DFT results

spinel Al2CdS4; HSE06 with spin-orbit coupling where it matters, at 300 K; hole density-of-states effective mass (HSE06) 4.02 m_0
tolovkite (IrSbS) [P213]; HSE06 with spin-orbit coupling where it matters, at 300 K; hole density-of-states effective mass (HSE06) 1.51 m_0
AgGa3P2Se2 [P-4m2]; HSE06 with spin-orbit coupling where it matters, at 300 K; hole density-of-states effective mass (HSE06) 0.80 m_0
chalcopyrite As2SnZn; HSE06 with spin-orbit coupling where it matters, at 300 K; hole density-of-states effective mass (HSE06) 0.53 m_0
AgAsIn2S2 [I-4m2]; HSE06 with spin-orbit coupling where it matters, at 300 K; hole density-of-states effective mass (HSE06) 0.68 m_0
S9Sb8Se3 [P-1]; HSE06 with spin-orbit coupling where it matters, at 300 K; hole density-of-states effective mass (HSE06) 1.79 m_0
C4N6 [Cmce]; HSE06 with spin-orbit coupling where it matters, at 300 K; hole density-of-states effective mass (HSE06) 4.33 m_0; HSE06 electron DOS mass 3.17 m_0
InGeSe [R-3m]; HSE06 with spin-orbit coupling where it matters, at 300 K; hole density-of-states effective mass (HSE06) 0.42 m_0
GeIn2S [I-42d]; HSE06 with spin-orbit coupling where it matters, at 300 K; hole density-of-states effective mass (HSE06) 1.90 m_0
silver zinc indium selenide AgZnInSe3 [C222_1], carriers: holes; HSE06 with spin-orbit coupling where it matters, at 300 K; hole density-of-states effective mass (HSE06) 0.60 m_0
AsSbSe3 [Pnma], carriers: holes; HSE06 with spin-orbit coupling where it matters, at 300 K; hole density-of-states effective mass (HSE06) 2.16 m_0
copper tin tungsten selenide Cu6SnWSe8 [F-43m]; HSE06 with spin-orbit coupling where it matters, at 300 K; hole density-of-states effective mass (HSE06) 1.36 m_0
In4P4SZn [R3m], carriers: holes; HSE06 with spin-orbit coupling where it matters, at 300 K; hole density-of-states effective mass (HSE06) 0.78 m_0
strontium zinc oxide SrZn2O3 [Immm]; HSE06 with spin-orbit coupling where it matters, at 300 K; hole density-of-states effective mass (HSE06) 3.23 m_0
zinc beryllium telluride ZnBe2Te3 [Cc]; HSE06 with spin-orbit coupling where it matters, at 300 K; hole density-of-states effective mass (HSE06) 0.60 m_0
arsenopyrite-type P2Rh [P2_1/c]; HSE; hole density-of-states effective mass (HSE06) 0.98 m_0; p-type Fermi surface complexity factor calculated with the HSE06 hybrid functional 4.5; smallest principal hole effective mass (HSE06) 0.27 m_0; m_h* in the heaviest direction (HSE06) 0.79 m_0; smallest HSE06 direct gap between the top two valence bands near the band edge 0.02 eV; assured HSE06 complexity factor for holes 2.3